- otherwise H-covered 4H-SiC(000-1) with bilayer steps, reaction Si2H6(g) → SiH3* + SiH3* (dissociative adsorption; SiH3 goes to the C atom and SiH3 to the Si atom) at an atom of a step's edge and a top atom bonded to it (bare Si and bare C), 2.62 nm² cell: ωB97M-V//r²SCAN+rVV10 (remark: not checked against measurements) binding energy before reaction (negative if bound) -0.65 eV, reaction energy ΔE, separated reactants → product, at the most favorable site found -3.22 eV
- (010)-oriented NiSi (Pnma axes, b shortest) with 3.5 iodine atoms per square nanometer adsorbed on its previously bare surface, 1.13 nm² cell: rev-vdW-DF2//r²SCAN+rVV10 (remark: a rebuilt layer, which a real surface needn't reach; the starting surface has a lower form) E_vac − E_F 4.72 eV, work function shift with respect to the unmodified surface -0.15 eV
- amorphous InGaZnO4 (a-InGaZnO4), O atom (bonded to 1 Ga and 2 Zn; 2.82 Å from the defect) at an O vacancy (charge 0; the missing O was bonded to 1 In, 1 Ga and 1 Zn; nearest metals In at 1.4 Å, Ga at 1.6 Å, Zn at 2.3 Å, Zn at 2.8 Å and Zn at 3.0 Å): LAK on r²SCAN geometries (remark: such values missed their lab check; a learned potential made the glass) C_Q(¹⁷O) 2.82 MHz
- MoC [P-6m2], Cu migration by the vacancy mechanism, on C's site, paired with a vacancy of C: r²SCAN (remark: not checked against measurements; activation energies built on it missed their lab check) barrier to migration parallel to the (001) plane 1.99 eV, upper bound on the migration barrier for three-dimensional diffusion 4.42 eV, energy of the highest solute–vacancy exchange transition state above the lowest-energy solute–vacancy pair 0.52 eV
- free pair of neutral chromium and nickel atoms, lowest electronic state found, relative to the separate atoms: scalar-relativistic ωB97M-V (remark: not checked against measurements) pair potential V(r) at r = 2 Å -0.576 eV
- the gas-phase dissociative ionization e⁻ + dmap → (CH3)2NCH2CHO⁺ + CH3 + 2 e⁻, parent molecule: 1-dimethylamino-2-propoxyl radical: ωB97M-V//ωB97X-D3(BJ) (remark: not checked against measurements) 0 K thermochemical threshold energy 8.30 eV
- Mo substituted at the Ru position in non-crystalline Ru37Ta37N26, mean over sites: r²SCAN (remark: not checked against measurements; a learned potential made the glass; only 2 sites gave a value; sites were chosen for an easy hop of the host's atom) binding energy with an adjacent ruthenium vacancy, positive when binding is favorable 0.18 eV, activation barrier for a jump into an adjacent vacant Ru site 1.04 eV, vacancy-mechanism activation energy referenced to Ru self-diffusion, ΔE_m − E_b with E_b positive for attraction -0.60 eV
- Ni(CO)2(PH3)(g) dissociating to Ni(CO)(PH3)(g) and CO(g): CCSD(T)//ωB97X-D3(BJ) (remark: not checked against measurements; some of this molecule's thresholds have a large triples correction) bond strength (BDE, 0 K) 1.51 eV
- gas-phase dissociation Si(CH2SiMe3)Cl3⁻ → SiCl3⁻ + CH2SiMe3: ωB97M-V//ωB97X-D3(BJ) (remark: not checked against measurements) dissociation energy at 0 K 1.41 eV
- diamond-cubic Ge [Fd-3m], vacancy of Ge, at the measured lattice, charge -3, spin 1/2, about C1 symmetry, nucleus: Ge with 3 Ge at 2.49 to 2.54 Å, 3.19 Å from the atom with the most spin: HSE06 (remark: probably depends on the cell's size; sensitive to the k-mesh; the isotropic part lacks core polarization) ⁷³Ge Fermi contact hyperfine interaction -144 MHz, ⁷³Ge dipolar hyperfine constant T (A∥ = a_iso + 2T) -4.97 MHz
- gaseous VI, name: vanadium monoiodide: ωB97M-V//ωB97X-D3(BJ) (remark: not checked against measurements; a ground state's spin is unsure) adiabatic electron affinity 1.28 eV
- SiO2/GaN (polar faces), Ga atom (bonded to 3 N at 1.87 to 1.89 Å; 2.3 Å from the defect's centre; 1.0 Å into the GaN from the interface at the Ga face (0001) of GaN) at an O vacancy (charge +2; 1.2 Å into the amorphous SiO2 from the interface at the Ga face (0001) of GaN) in a stack: PBEsol ΔSCF on HSE06 geometries (remark: atoms' shifts narrowly missed their lab check; one small model of the interface; atoms move off their sites) Ga 2p binding energy shift referenced to the average in the interior of defect-free GaN 1.59 eV, initial-state part of ΔE_B(Ga 2p) w.r.t. the mean E_B of interior sites in GaN with the defect absent 1.61 eV, final-state shift ΔE_fin(Ga 2p) relative to the defect-free GaN interior mean -0.02 eV